Computed values

* trigonal Zr3MoRh2 (space group P-3m1): r²SCAN interband contribution to ε2 at 0.5 eV 84, interband contribution to ε2 at 0.75 eV 54, interband contribution to ε2 at 1 eV 43, interband contribution to ε2 at 1.25 eV 39, interband contribution to ε2 at 1.5 eV 38, interband contribution to ε2 at 2 eV 23